Computed values

r2SCAN meta-GGA run on InHg (space group R-3m, no. 166) finished: ε″ (interband, 0.5 eV) = 39, ε″ (interband, 0.75 eV) = 42, ε″ (interband, 1 eV) = 17, ε″ (interband, 1.25 eV) = 14, ε″ (interband, 1.5 eV) = 13, ε″ (interband, 2 eV) = 14
r2SCAN meta-GGA run on Ru2GdSi2 (space group I4/mmm, no. 139) finished: ε″ (interband, 3 eV) = 11, ε″ (interband, 5 eV) = 9.4
r2SCAN meta-GGA run on GaZn5Sr6 (space group Cmmm, no. 65) finished: ε″ (interband, 3 eV) = 3.8, ε″ (interband, 5 eV) = 5.1
r2SCAN meta-GGA run on ZnRhNiNb (space group I-4m2, no. 119) finished: ε″ (interband, 0.5 eV) = 70, ε″ (interband, 0.75 eV) = 45, ε″ (interband, 1 eV) = 39, ε″ (interband, 1.25 eV) = 31, ε″ (interband, 1.5 eV) = 30, ε″ (interband, 2 eV) = 28
r2SCAN meta-GGA run on La6CO2N3 (space group C2/m, no. 12) finished: ε″ (interband, 3 eV) = 3.0, ε″ (interband, 5 eV) = 3.9
r2SCAN meta-GGA run on Ti3GaC (space group C2/m) finished: ε″ (interband, 0.5 eV) = 49, ε″ (interband, 0.75 eV) = 30, ε″ (interband, 1 eV) = 23, ε″ (interband, 1.25 eV) = 19, ε″ (interband, 1.5 eV) = 18, ε″ (interband, 2 eV) = 17
r2SCAN meta-GGA run on HfTi3N4 (space group Cmmm) finished: ε″ (interband, 3 eV) = 1.7, ε″ (interband, 5 eV) = 6.1
r2SCAN meta-GGA run on In3IrSc3Ge2 (space group P-62m, no. 189) finished: ε″ (interband, 0.5 eV) = 7.8, ε″ (interband, 0.75 eV) = 6.0, ε″ (interband, 1 eV) = 12, ε″ (interband, 1.25 eV) = 19, ε″ (interband, 1.5 eV) = 19, ε″ (interband, 2 eV) = 21
r2SCAN meta-GGA run on GaRuTa6 (space group Pm-3, no. 200) finished: ε″ (interband, 3 eV) = 19, ε″ (interband, 5 eV) = 11
r2SCAN meta-GGA run on Mg4ZrPt15 (space group P4/mmm) finished: ε″ (interband, 3 eV) = 16, ε″ (interband, 5 eV) = 6.6
r2SCAN meta-GGA run on LaY2Ag4Sn4 (space group Immm) finished: ε″ (interband, 3 eV) = 18, ε″ (interband, 5 eV) = 7.1
r2SCAN meta-GGA run on Zr4C2BiP (space group P-6m2, no. 187) finished: ε″ (interband, 0.5 eV) = 44, ε″ (interband, 0.75 eV) = 45, ε″ (interband, 1 eV) = 45, ε″ (interband, 1.25 eV) = 43, ε″ (interband, 1.5 eV) = 28, ε″ (interband, 2 eV) = 17
r2SCAN meta-GGA run on VMo (space group Imma) finished: ε″ (interband, 3 eV) = 21, ε″ (interband, 5 eV) = 17
r2SCAN+U run on NiCaO3 (space group R-3c, no. 167) finished: ε″ (interband, 0.5 eV) = 39, ε″ (interband, 0.75 eV) = 21, ε″ (interband, 1 eV) = 14, ε″ (interband, 1.25 eV) = 16, ε″ (interband, 1.5 eV) = 13, ε″ (interband, 2 eV) = 8.7
r2SCAN meta-GGA run on AuPdCa2P2 (space group P-6m2, no. 187) finished: ε″ (interband, 0.5 eV) = 0.21, ε″ (interband, 0.75 eV) = 15, ε″ (interband, 1 eV) = 15, ε″ (interband, 1.25 eV) = 8.3, ε″ (interband, 1.5 eV) = 6.6, ε″ (interband, 2 eV) = 9.2
r2SCAN meta-GGA run on Y2Pd3ZnSn4 (space group P-4m2) finished: ε″ (interband, 3 eV) = 13, ε″ (interband, 5 eV) = 7.1
r2SCAN meta-GGA run on LaBi2O4Te (space group P4/mmm) finished: ε″ (interband, 0.5 eV) = 1.0, ε″ (interband, 0.75 eV) = 1.2, ε″ (interband, 1 eV) = 2.3, ε″ (interband, 1.25 eV) = 2.3, ε″ (interband, 1.5 eV) = 1.3, ε″ (interband, 2 eV) = 0.60
r2SCAN meta-GGA run on Lu7Te (space group Cmcm, no. 63) finished: ε″ (interband, 0.5 eV) = 51, ε″ (interband, 0.75 eV) = 28, ε″ (interband, 1 eV) = 19, ε″ (interband, 1.25 eV) = 20, ε″ (interband, 1.5 eV) = 21, ε″ (interband, 2 eV) = 17
r2SCAN meta-GGA run on filled skutterudite Fe4CaP12 finished: ε″ (interband, 3 eV) = 17, ε″ (interband, 5 eV) = 19
r2SCAN+rVV10 run on SrBa2SbN (space group P4/mmm, no. 123) finished: ε″ (interband, 3 eV) = 7.3, ε″ (interband, 5 eV) = 5.9
r2SCAN meta-GGA run on AuPtBa2 (space group P21/m, no. 11) finished: ε″ (interband, 3 eV) = 11, ε″ (interband, 5 eV) = 5.1
r2SCAN meta-GGA run on In2Cu2Pd2TiHf (space group P-4m2, no. 115) finished: ε″ (interband, 3 eV) = 12, ε″ (interband, 5 eV) = 11
r2SCAN meta-GGA run on Ba2Pd4AuGa3 (space group P-4m2) finished: ε″ (interband, 0.5 eV) = 58, ε″ (interband, 0.75 eV) = 49, ε″ (interband, 1 eV) = 33, ε″ (interband, 1.25 eV) = 21, ε″ (interband, 1.5 eV) = 19, ε″ (interband, 2 eV) = 13
r2SCAN+rVV10 run on NiNbSe5 (space group Cmcm, no. 63) finished: ε″ (interband, 3 eV) = 9.2, ε″ (interband, 5 eV) = 7.9